First-principles data

formula & system & method & remark & result \\
\hline
bare Ru(0001) & reaction Ru(tmm)(CO)3 → Ru(tmm)(CO)2* + CO* (Ru(tmm)(CO)3 = tricarbonyl(trimethylenemethane)ruthenium) at a full inhibitor layer of hexanethiol (bound by HexSH → C6H13S* + ½ H2; 5.7 per nm²), less one molecule per cell,, 1.57 nm² cell, gas at 10 Pa & transition-state theory on optB88-vdW//r2SCAN+rVV10 & not checked against measurements; from a constrained structure, not a true saddle; the inhibitors move aside, over an unknown barrier; the top may be a constrained point on the way into the layer; with estimated vibrations & lg(r$_{net}$ / s⁻¹) per site, competing pathways excluded, T = 150 °C -8.3; lg(r$_{net}$ / s⁻¹) per site, competing pathways excluded, T = 250 °C -7.1; lg(r$_{net}$ / s⁻¹) per site, competing pathways excluded, T = 350 °C -8.0 \\
α-cristobalite SiO2(101) with 4.9 F per nm² & etch step (*O)3SiF + CF3(g) → (*O)2SiF• + *OCF3 (CF3• breaking the Si-O back bond, from the O side), 1.63 nm² cell & ωB97M-V//r2SCAN+rVV10 & r2SCAN+rVV10 missed its lab check on barriers; semilocal DFT tends to lower or remove radicals' barriers & E(TS) − E(adsorbed state) 3.33 eV; transition-state energy relative to the separated reactants 3.13 eV; overall barrier (largest rise from any state to a later one) 3.33 eV \\